First-principles data

* Al2 Nb1 Ti3 (P$\bar{3}$m1, no. 164): r²SCAN average Bader charge of Ti 0.87 e, average Bader charge of Nb -0.47 e, average Bader charge of Al -1.07 e
* Au3 Pt2 Zn4 (C2/m, no. 12): r²SCAN average Bader charge of Pt -0.66 e, average Bader charge of Au -0.42 e, average Bader charge of Zn 0.65 e
* Dy1 Ru1 Si1 (Pnma, no. 62): r²SCAN average Bader charge of Dy 1.50 e, average Bader charge of Ru -1.21 e, average Bader charge of Si -0.28 e
* Ga1 Pt2 Si1 Sr1 (P4/nmm, no. 129): r²SCAN average Bader charge of Sr 1.42 e, average Bader charge of Pt -1.39 e, average Bader charge of Ga 0.43 e, average Bader charge of Si 0.93 e
* Ti3SnO7 (P21/m): r²SCAN average Bader charge of Ti 2.34 e, average Bader charge of Sn 1.49 e, average Bader charge of O -1.22 e
* Fe1 Ga4 Rh5 (P4/mmm, no. 123): r²SCAN average Bader charge of Fe 0.71 e, average Bader charge of Rh -0.67 e, average Bader charge of Ga 0.66 e
* B10 Ca2 Fe1 (Pbam, no. 55): r²SCAN average Bader charge of Ca 1.51 e, average Bader charge of Fe 0.47 e, average Bader charge of B -0.35 e
* Ag4 Au1 Ba2 Ga3 (P$\bar{4}$m2, no. 115): r²SCAN average Bader charge of Ba 1.31 e, average Bader charge of Ag -0.46 e, average Bader charge of Au -0.68 e, average Bader charge of Ga -0.03 e
* Ag2 Sr1 (Imma, no. 74): r²SCAN average Bader charge of Sr 1.37 e, average Bader charge of Ag -0.68 e
* Cs6PoCl4 (Cmcm): r2SCAN+rVV10 average Bader charge of Cs 0.81 e, average Bader charge of Po -1.42 e, average Bader charge of Cl -0.86 e
* Cu4 Hf3 Ni2 (P$\bar{6}$2m, no. 189): r²SCAN average Bader charge of Hf 1.62 e, average Bader charge of Ni -1.30 e, average Bader charge of Cu -0.56 e
* Mo1 V2 W5 (Pbam, no. 55): r²SCAN average Bader charge of V 0.83 e, average Bader charge of W -0.30 e, average Bader charge of Mo -0.16 e
* Rb3Sr2US6 (C2/m): r2SCAN+rVV10 average Bader charge of Rb 0.80 e, average Bader charge of Sr 1.53 e, average Bader charge of U 2.21 e, average Bader charge of S -1.28 e
* C$_{6}$H$_{4}$HgN$_{4}$S$_{2}$ (C2/c, no. 15): r2SCAN+rVV10 average Bader charge of Hg 0.91 e, average Bader charge of C 0.56 e, average Bader charge of N -1.31 e, average Bader charge of H 0.12 e, average Bader charge of S 0.25 e
* Ac3 Al1 S6 (Cmc2$_{1}$, no. 36): r2SCAN+rVV10 average Bader charge of Al 2.34 e, average Bader charge of Ac 2.11 e, average Bader charge of S -1.44 e
* In1 Pd9 Ti2 (P4/mmm, no. 123): r²SCAN average Bader charge of Ti 1.59 e, average Bader charge of Pd -0.44 e, average Bader charge of In 0.82 e
* C$_{30}$H$_{30}$Gd$_{2}$N$_{2}$O$_{16}$ (P$\bar{1}$, no. 2): r2SCAN+rVV10 average Bader charge of N -1.31 e, average Bader charge of H 0.15 e, average Bader charge of Gd 2.28 e, average Bader charge of C 0.46 e, average Bader charge of O -1.27 e
* Ir1 Ru2 W1 (Amm2, no. 38): r²SCAN average Bader charge of W 1.07 e, average Bader charge of Ru -0.19 e, average Bader charge of Ir -0.69 e
* As1 P3 Pd4 Sr2 (P$\bar{4}$m2, no. 115): r²SCAN average Bader charge of Sr 1.42 e, average Bader charge of Pd -0.30 e, average Bader charge of As -0.18 e, average Bader charge of P -0.49 e
* CsTlSb (P-1): r2SCAN+rVV10 average Bader charge of Cs 0.71 e, average Bader charge of Tl 0.01 e, average Bader charge of Sb -0.71 e
* Nb1 O8 Ti3 (P2/m, no. 10): r2SCAN+U average Bader charge of Ti 2.38 e, average Bader charge of Nb 2.70 e, average Bader charge of O -1.23 e
* Ta2VRh (Ama2): r²SCAN average Bader charge of Ta 0.58 e, average Bader charge of V 0.73 e, average Bader charge of Rh -1.89 e
* Mg5In2Si2 (Cmce): r²SCAN average Bader charge of Mg 1.51 e, average Bader charge of In -1.43 e, average Bader charge of Si -2.35 e
* I3 O9 Tb1 (P2$_{1}$/c, no. 14): r²SCAN average Bader charge of Tb 2.32 e, average Bader charge of I 2.73 e, average Bader charge of O -1.17 e